Calculated properties

compound, symmetry, case, method, remark, result
AlI3* + CoCl2* -> AlClI3* + CoCl* on Al/Co-terminated CoAl (110), -, -, optB88-vdW//rev-vdW-DF2, this method puts whole depositions too far uphill; an adsorbate has partly split; the program warned about an electronic state, "reaction energy relative to isolated adsorbed species, without coadsorbate interactions 0.36 eV"
niobium trialuminide (Al3Nb), I4/mmm, "interstitial Nb, having pushed one Al off its site, D022 structure", LAK + defect scattering theory, "not checked against measurements; only the initial slope, as a whole at.% may add far less; less reliable, as a host atom has left its site; may not be converged with the cell's size", isotropic average of the dilute-limit defect resistivity per at.% 406 μΩ cm per at.%